First-principles data

Calculations on GeSb2Se4 in R-3m, rhombohedral with r2SCAN+rVV10 yield an elastic tensor component C11 of 99.6 GPa, an elastic tensor component C12 of 25.9 GPa, an elastic tensor component C13 of 22.3 GPa, an elastic tensor component C33 of 46.2 GPa, an elastic tensor component C44 of 23.9 GPa and an elastic tensor component C14 of 10.7 GPa.

Calculations on Mo6YSe4S4 in P1, triclinic with r²SCAN yield an elastic tensor component C11 of 157 GPa, an elastic tensor component C12 of 44.3 GPa, an elastic tensor component C13 of 51.1 GPa, an elastic tensor component C22 of 147 GPa, an elastic tensor component C23 of 51.2 GPa and an elastic tensor component C33 of 146 GPa.

With r2SCAN+rVV10, we obtain for CsICl6 in C2/c an elastic tensor component C46 of 0.3 GPa.

Calculations on Pd4Cu3Zn in I4/mmm with r²SCAN yield an elastic tensor component C11 of 281 GPa, an elastic tensor component C12 of 78.0 GPa, an elastic tensor component C13 of 154 GPa, an elastic tensor component C33 of 204 GPa, an elastic tensor component C44 of 101 GPa and an elastic tensor component C66 of 24.1 GPa.

Calculations on ZnPd3Ba2 in Pmm2, orthorhombic with r²SCAN yield an elastic tensor component C11 of 64.5 GPa, an elastic tensor component C12 of 32.1 GPa, an elastic tensor component C13 of 33.0 GPa, an elastic tensor component C22 of 92.6 GPa, an elastic tensor component C23 of 58.8 GPa and an elastic tensor component C33 of 93.3 GPa.

Calculations on SrAu5In in I-4m2 with r²SCAN yield an elastic tensor component C11 of 129 GPa, an elastic tensor component C12 of 85.2 GPa, an elastic tensor component C13 of 71.7 GPa, an elastic tensor component C33 of 171 GPa, an elastic tensor component C44 of 12.3 GPa and an elastic tensor component C66 of 22.6 GPa.

With r²SCAN, we obtain for Pb3ZrTi2O9 in Cm an elastic tensor component C46 of 5.3 GPa.

With r²SCAN, we obtain for Mn4YLaGe4 in P4/mmm, tetragonal an elastic tensor component C11 of 161 GPa, an elastic tensor component C12 of 37.2 GPa, an elastic tensor component C13 of 49.4 GPa, an elastic tensor component C33 of 140 GPa, an elastic tensor component C44 of 56.4 GPa and an elastic tensor component C66 of 51.1 GPa.

With r²SCAN, we obtain for AgCu4Sc5 in P4/mmm, tetragonal an elastic tensor component C11 of 140 GPa, an elastic tensor component C12 of 71.3 GPa, an elastic tensor component C13 of 73.0 GPa, an elastic tensor component C33 of 137 GPa, an elastic tensor component C44 of 51.5 GPa and an elastic tensor component C66 of 48.9 GPa.

Calculations on Ni2Ba2ClF7 in P21/m, monoclinic with r2SCAN+U yield an elastic tensor component C11 of 94.3 GPa, an elastic tensor component C12 of 46.4 GPa, an elastic tensor component C13 of 39.5 GPa, an elastic tensor component C22 of 129 GPa, an elastic tensor component C23 of 51.1 GPa and an elastic tensor component C33 of 120 GPa.

With r2SCAN+U, we obtain for V2O5P in I41/amd, tetragonal an elastic tensor component C11 of 323 GPa, an elastic tensor component C12 of 133 GPa, an elastic tensor component C13 of 116 GPa, an elastic tensor component C33 of 225 GPa, an elastic tensor component C44 of 97.7 GPa and an elastic tensor component C66 of 111 GPa.

Calculations on SrAgSe2O6 in C2/c, monoclinic with r²SCAN yield an elastic tensor component C46 of 8.9 GPa.

With r²SCAN, we obtain for CrSr5N5 in C2/m, monoclinic an elastic tensor component C44 of 15.0 GPa, an elastic tensor component C55 of 26.3 GPa, an elastic tensor component C66 of 37.8 GPa, an elastic tensor component C15 of 1.1 GPa, an elastic tensor component C25 of -2.5 GPa and an elastic tensor component C35 of 7.3 GPa.

Calculations on La3Mg4In4 in Immm with r²SCAN yield an elastic tensor component C11 of 103 GPa, an elastic tensor component C12 of 39.3 GPa, an elastic tensor component C13 of 21.7 GPa, an elastic tensor component C22 of 75.9 GPa, an elastic tensor component C23 of 23.1 GPa and an elastic tensor component C33 of 111 GPa.

With r²SCAN, we obtain for Zn6MnMg in Pmm2, orthorhombic an elastic tensor component C11 of 173 GPa, an elastic tensor component C12 of 50.6 GPa, an elastic tensor component C13 of 63.3 GPa, an elastic tensor component C22 of 124 GPa, an elastic tensor component C23 of 60.0 GPa and an elastic tensor component C33 of 93.5 GPa.

Calculations on Zr2Pd3Cu2 in C2/m with r²SCAN yield an elastic tensor component C44 of 90.8 GPa, an elastic tensor component C55 of 56.6 GPa, an elastic tensor component C66 of 75.9 GPa, an elastic tensor component C15 of -14.3 GPa, an elastic tensor component C25 of -1.2 GPa and an elastic tensor component C35 of 11.1 GPa.